Compound & Symmetry & Case & Method & Result \\
\hline
GeSi$_{11}$ & Pmm2 & +3% uniaxial strain parallel to [010] & r2SCAN meta-GGA & conduction-band effective mass 0.29 m₀ \\
BiSbTe$_{3}$ & R3m & -0.75% uniaxial strain parallel to [11$\bar{2}$0] & PBE+D3(BJ) & lattice parameter along the a axis 4.328 angstrom; unit-cell parameter c 30.13 angstrom; theoretical density 7.306 g/cm^3; average nearest-neighbor distance ⟨d$_{NN}$⟩ 3.060 angstrom; minimum distance from Sb to its nearest neighbors 3.009 angstrom; longest Sb bond length in the first coordination shell 3.160 angstrom \\
ordered Ga$_{0.4}$Al$_{0.6}$P$_{0.6}$As$_{0.4}$ & R3m & - & GFN1-xTB (tight binding) & bulk modulus B$_{0}$ 66 GPa \\
CoFe$_{2}$ & Cmmm & - & EAM (force field) & volume per atom 11 A^3/atom \\
Li2SrGeS4 & I-42m & +1.6% biaxial strain in the (001) plane & DFT-LDA & lattice strain perpendicular to the (001) planes -1.476 % \\
NaVS$_{2}$ & C2/m & - & GGA-PBEsol & theoretical E$_{g}$ 0.0 eV \\
VWGeSi3 & Amm2 & - & DFT-LDA & theoretical E$_{g}$ 0.0 eV \\
HfSiC$_{2}$ & P6$_{3}$mc & - & LDA (VWN) & theoretical E$_{g}$ 1.0 eV \\